DFT results

| crystal | symmetry | case | method | remark | result |
|---|---|---|---|---|---|
| otherwise H-covered Si(001)-2×1 | - | band of the symmetric Si-B stretch of BH2 bonded to two Si (one mode per cell) at the reacting site after the step B2H6(g) → BH3* + BH3(g) (at the two atoms of one dimer (bare Si and bare Si)), 2.4 nm² cell | rev-vdW-DF2 | the product may have lower forms | vibrational frequency in the harmonic approximation 577 cm^-1 |
| wurtzite GaN with Be on 25% of the cation sites and Ge on 25% of the cation sites | - | stress-free, one quasi-random Ga24Be12Ge12N48 cell | hybrid DFT (HSE06) | this method missed its lab check | calculated VBM–CBM gap (counting any defect levels) 3.2 eV |
| β-Ga2O3 | C2/m | C–Fe complex (C_O–Fe_Ga), charge +3, spin 2, on the Ga site with 6 O at a mean 2.00 Å and the O site with 3 Ga at a mean 1.87 Å, about Cs symmetry, nucleus: O with 3 Ga at 1.93 to 2.03 Å and 1 Fe at 1.97 Å, 1.97 Å from the atom with the most spin, mean of 2 alike | r²SCAN on HSE06 geometries | - | site spin magnetisation (Voronoi-cell integration) 0.091 electrons |
| low quartz (SiO2) | - | N–Li complex (N_O–Li_i), charge +1, spin 1/2, about C1 symmetry, nucleus: O with 2 Si at 1.61 to 1.62 Å, 2.65 Å from the atom with the most spin | hybrid DFT (HSE06) | - | p contribution to the site's PAW-sphere spin magnetisation 0.019 electrons |
| SiO2 on the {0001} faces of 4H-SiC | - | added N atom (bonded to 2 H at 1.01 Å and 1 C at 1.47 Å; 0.7 Å into the amorphous SiO2 from the interface at the C face (000-1) of 4H-SiC) at a C dangling bond (backed by three Si) with added NH2 (charge 0; 0.6 Å into the amorphous SiO2 from the interface at the C face (000-1) of 4H-SiC) in a stack | HSE06 ΔSCF | atoms' shifts narrowly missed their lab check; one small model of the interface | N 1s CEBE (zero at EV of 4H-SiC, scale calibrated to one measured line) 396.56 eV |
| tetragonal (P42/nmc) ZrO2 with Al on 12.5% of the cation sites and W on 6.25% of the cation sites | - | stress-free, one quasi-random Zr26Al4W2O64 cell | HSE06 on r²SCAN+rVV10 geometries | not checked against measurements; the tetragonal cell is distorted, and is tetragonal only on average | calculated VBM–CBM gap (counting any defect levels) 4.3 eV |
| interstitial Pt in amorphous HfO2 | - | Fermi level at the middle of the band gap | DD-PBE0 on r²SCAN geometries | not checked against measurements; a learned potential made the glass | energetically favored charge state 0.00 e |
| AlI3 on Al/Rh-terminated RhAl(110) with 5.9 preadsorbed Cl atoms/nm² | - | simulation cell of 1.01 nm² in the surface plane | optB88-vdW//rev-vdW-DF2 | the same calculation in rev-vdW-DF2 missed its lab check on clean surfaces; an adsorbate has partly split; a ligand has nearly left the adsorbed molecule | E_ads (negative if bound) -1.95 eV |
| a-InGaZnO (In:Ga:Zn = 2:1:3) | - | metal with a share of the trapped electrons at an O vacancy holding one H (charge -1; with two electrons trapped on metals) | LAK ΔSCF on r²SCAN geometries | not checked against measurements; a learned potential made the glass; without the cell's charged background, about 0.2 eV higher per unit of positive charge; most sites may ionize in a larger cell; some sites include a lasting rearrangement of the glass; most sites are probably less stable than at charge +1 | site-averaged Ga 2p CLS (6 Ga sites, site BE minus mean Ga BE in the defect-free film) -0.66 eV; Ga 2p CLS (min. of 6 Ga sites, site BE minus average Ga BE in the defect-free film) -0.99 eV; Ga 2p BE shift vs. the defect-free film's Ga mean (highest of 6 sites occupied by Ga) -0.29 eV |
| aqueous H2O2/F⁻ oxidation of the Ge-Si bond in a GeH2(OH)-SiH3 cluster representing SiGe | - | stepwise oxidation mechanism, with 3 additional explicit waters, etchant as a preformed complex at 1 M | r²SCAN-D4/SMD//B3LYP-D4 | this method missed its lab check | free energy of the pre-reaction complex with respect to the isolated reactants at 25 °C 7.3 kJ/mol; free energy of TS1 with respect to the isolated reactants at 25 °C (Si–O formation with 2 H transfers) 57.9 kJ/mol; intermediate Gibbs free energy w.r.t. reactants at infinite separation (unbroken bond, 25 °C) 45.6 kJ/mol; Gibbs energy of the second transition state relative to the separated reactants (Ge-O forms, Ge-Si breaks and O-O breaks, 25 °C) 46.3 kJ/mol; ΔG of the product complex vs. separated reactants (25 °C) -426.6 kJ/mol |
| an extra Ni atom in densified amorphous SiO2 | - | Fermi level at mid-gap | r²SCAN+rVV10 on r²SCAN geometries | not checked against measurements; the glass is a bond-switching model | energetically favored charge state 1 e |
| amorphous Ga-Zn-O with Ga:Zn = 2:1 | - | O atom (bonded to 3 Ga; 3.43 Å from the defect) at an O vacancy with one H 2.5 Å away (charge -1; as H on metal; the missing O was bonded to 2 Ga and 2 Zn; the metals nearest to the vacant site are Zn at 1.6 Å, Ga at 2.1 Å, Ga at 2.2 Å, Zn at 2.4 Å and Ga at 3.6 Å) | DFT (r2SCAN) | such values missed their lab check; a learned potential made the glass; metals trap two of the electrons | electric quadrupole coupling constant C_Q of the O-17 nucleus 6.55 MHz; EFG asymmetry parameter η 0.11 |
| bare Al(111) | - | ordered monolayer of the carboxylic acid C13H10O2 (R-COOH → RCOO* + ½ H2, R = biphenyl-4-yl), 4.15 molecules per nm², 2 per cell | r²SCAN+rVV10 on rev-vdW-DF2 geometries | not checked against measurements; a thicker slab binds a little more weakly | per-molecule reaction energy ΔEr (from the uncoated surface and gaseous reactant, ΔEr < 0 favorable) -2.46 eV |
| AlH(CH3)Cl adsorbed on the Al/Cu-terminated (001) surface of η2-CuAl, indexed with b < c < a | - | - | rev-vdW-DF2 | - | intra-adsorbate Al–Cl bond length 2.35 Å; intra-adsorbate Al–H bond length 1.77 Å |
| bare (111)-oriented platinum surface | - | B atom (in BCl2; bonded to 2 Cl, and to 2 Pt of the surface) of the adsorbed product of the step BCl3 → BCl2* + Cl*, θ = 0.94 nm⁻² | r²SCAN ΔSCF on r²SCAN+rVV10 geometries | its lab check passed, but had no case like this; the program warned about the relaxation's electronic state; the product may have lower forms | EB(B 1s) (EF = 0, calibrated to one experimental line) 190.17 eV |
| bare (111)-oriented rhodium surface | - | ordered monolayer of the carboxylic acid C13H23F3O2 (R-COOH → RCOO* + ½ H2, R = 12,12,12-trifluorododecyl), 3.22 molecules per square nanometre, with 1 in the computational cell | rev-vdW-DF2 | - | number of tail bonds in the gauche conformation 0 per cell; average number of bonds anchoring the adsorbate to the surface 2 per molecule; average O(molecule)–Rh(surface) bond distance 2.08 Å |
| aminated monoclinic HfO2(001) with 3.8 bridging NH2 and 3.8 bridging OH per nm² | - | band of the wag of NH2 bonded to two Hf (mixed with the twist of NH2 bonded to two Hf; 3 modes per cell) at the reacting site before the step N-H* + HfCl4 → N-HfCl3* + HCl, lateral cell size 1.1 nm² | r²SCAN+rVV10 | not checked against measurements | per-cell infrared absorption intensity for light polarized normal to the surface 2.1 km/mol |
| Cu2O | Pn-3m | vanadium (V, which isn't a vacancy) on Cu's site | r²SCAN with HSE06 band edges | spin-orbit coupling matters here, and is left out; less sure for a partly filled d or f shell; a charge may not be stable; this method missed its lab check | donor level (0/+1) above Ev 1.33 eV; donor ionization energy (0/+1) 0.70 eV; acceptor ionization energy (−1/0) 1.41 eV; acceptor level (−1/0) below Ec 0.62 eV |
| bare β-Si3N4(10-10) | - | P atom (bonded to 3 H, and to Si of the surface) of intact adsorbed PH3, coverage 0.76 per nm² | r²SCAN on r²SCAN+rVV10 geometries | - | net Bader charge of the phosphorus atom in the ground state 1.36 e; Bader charge of P with the core hole (hole charge included) 0.11 e; core-hole-induced increase in the adsorbate's Bader electron count (overestimates CT) 0.28 |
| interstitial O near the interface of amorphous HfO2 on monolayer WSe2 | - | 0.2 Å into the monolayer WSe2 from interface 1, bonded to 1 Hf + 1 Se at charge 0, bonded to 3 Hf at charge -2 | TASK | one site in one model; a metastable level in HSE06; the same calculation in HSE06 missed its lab check | trap level Et(0/-1) measured from EV of the WSe2 monolayer 1.31 eV |
| an O vacancy near the interface of orthorhombic HfO2(100) on amorphous SiO2 | - | 5.7 Å into the amorphous SiO2 from interface 1, at a site bonded to 2 Si, Fermi level at the VBM of orthorhombic HfO2, against O2 molecules | hybrid DFT (HSE06) | one site in one model; includes a wider rearrangement of the stack; not checked against measurements | ΔHf (q = +2) 0.48 eV; ΔHf (q = +1) 3.55 eV |
| HfN | Fm-3m | C at a vacancy trap on the Hf sublattice, 1 N around C, host N atoms off their lattice positions, vacancy creation counted, CH4 precursor with H2 by-product, pure Hf reference | DFT (r2SCAN) | not checked against measurements | dissolution energy neglecting zero-point vibrations 5.95 eV; heat of solution with zero-point correction 5.44 eV |
| antiparallel bilayer of GaSe-type InS on SnSe2 with its upper layer shifted 7/12 of the cell's long diagonal from AbC CbbC stacking | - | planes lettered upward from the bottom, anions in caps, common lattice by strain, AbC AccA at slide fraction 1/3 | r²SCAN+rVV10 | not checked against measurements | energy relative to AbC AccA stacking 13.60 meV per unit cell; interlayer distance between facing atomic planes 3.181 Å; electrostatic potential difference (vacuum above minus vacuum below) -13.3 mV |
| initially clean Ag(100) after adsorption of 24.1 O atoms per nm² | - | lateral cell area of 1.33 nm² | r²SCAN+rVV10 | a rebuilt layer, which a real surface needn't reach; the slab may be too thin | average Bader charge before modification on lifted surface Ag bonded to 2 added O 0.00 e; mean net Bader charge after modification, lifted surface Ag atoms bonded to 2 added O atoms 0.51 e; mean Ag–Ag back-bond length before modification (intact bonds, lifted surface Ag bonded to 2 added O) 2.879 Å; ⟨d_Ag–Ag⟩ of intact back bonds on the modified surface (lifted surface Ag bearing 2 added O) 3.088 Å |
| gas-phase oxidative addition Ir(hfac)(CO)2 + H2O → IrH(hfac)(OH)(CO)2 | - | hfac: hexafluoroacetylacetonate | r²SCAN-D4//ωB97X-D3(BJ) | the same calculation in ωB97M-V missed its lab check on activation energies | enthalpy of the singlet transition state relative to the separated reactants at 298 K 134.7 kJ/mol |
| CHOH adsorbed on Al-terminated Ni2Al3(10-11) | - | - | r²SCAN+rVV10//rev-vdW-DF2 | the same calculation in rev-vdW-DF2 missed its lab check | energy of formation from CH4(g), H2O(g) and H2(g) 1.17 eV |
| Si0.5Ge0.5(100)-(2×1), with one F on each dimer atom | - | etch step (*Ge)(*Si)(*SiF)GeF + HF(g) → (*Ge)(*Si)GeF2 + *SiHF (HF breaking the Ge-Si dimer bond), at the Ge that starts bonded to F at 1.75, Si at 2.40, Si at 2.47 and Ge at 2.44 Å, whose 2.47 Å bond breaks, 1.22 nm² cell | r²SCAN+rVV10 | one random arrangement of the alloy | newly formed Ge–F bond distance in the product state 1.74 Å; newly formed Si–H bond distance in the product state 1.48 Å |
| tetragonal SrTiO3 | I4/mcm | Hg on Ti's site, net spin 1 μB at charge -1 and 0 μB at charge -2 | DD-r²SCAN | one charge is never the lowest (negative U); depends on the cell's size; may include a distortion of the host itself | double acceptor level (−2/−1) above Ev 1.22 eV; double acceptor level (−2/−1) below Ec 2.53 eV |
| bare (0001)-oriented ruthenium surface | - | C atom (bonded to O and 2 C, and to Ru of the surface; one of 2 alike) of intact adsorbed 2,2,6,6-tetramethyl-3,5-heptanedione (enol), θ = 0.63 nm⁻² | r²SCAN on r²SCAN+rVV10 geometries | - | net Bader charge of the carbon atom in the ground state 0.45 e; Bader charge of C with the core hole (hole charge included) -0.53 e; core-hole-induced increase in the adsorbate's Bader electron count (overestimates CT) 0.90; spread of the C 1s initial-state shifts across like atoms (highest minus lowest) 0.28 eV |
| reaction 2 Mo(C6H6)2(g) + (CH3)3CNH2(g) → Mo2N(s) + 5/2 C6H6(g) + CH3C(CH2)CH3(g) + 3 CH2CCH2(g) | - | - | rev-vdW-DF2 | this method missed its lab check, putting depositions too far uphill | electronic energy of reaction 2.03 eV; thermodynamic driving force as ΔG of reaction at 200 °C, each gas at 1 bar -1.52 eV; thermodynamic driving force as ΔG of reaction at 300 °C, each gas at 1 bar -2.18 eV; thermodynamic driving force as ΔG of reaction at 400 °C, each gas at 1 bar -2.84 eV |
| BiSbTe3 | P2/m | substitutional Nb on the Bi site, chemically ordered alloy, growth conditions giving the lowest formation energy, Δμ(Nb) = -1.31 eV, Δμ(Bi) = -0.41 eV with respect to elemental Nb and Bi | r²SCAN+rVV10 with HSE06 band edges | an unsure finite-size correction; not checked against measurements | defect formation energy at the valence band maximum (q = +2) 0.55 eV; defect formation energy at the valence band maximum (q = +1) 0.75 eV; defect formation energy at the valence band maximum (q = 0) 1.08 eV; defect formation energy at the valence band maximum (q = -1) 1.58 eV; defect formation energy E^f for a mid-gap Fermi level 1.05 eV |
| CuYP2Se6 monolayer, CuInP2S6 structure type | - | zero polar displacement, clamped to the polar-phase cell | DFT (PBEsol) | not checked against measurements | total-energy difference E_tot − E_tot(polar) 36.34 meV per 10-atom cell |